Computed values

Crystal	Space group	Theory	Result
BaCs2Te2	C2/c	r2SCAN meta-GGA	volume 61.3 Å³/atom
NHCl4	P-1	HSE06+D3	theoretical band gap 3.92 eV
SiB13N	R3m	DFT (PBE)	energy of formation 0.02 eV/atom
AlBe5	F-43m	DFT (PBE)	energy of formation 0.10 eV/atom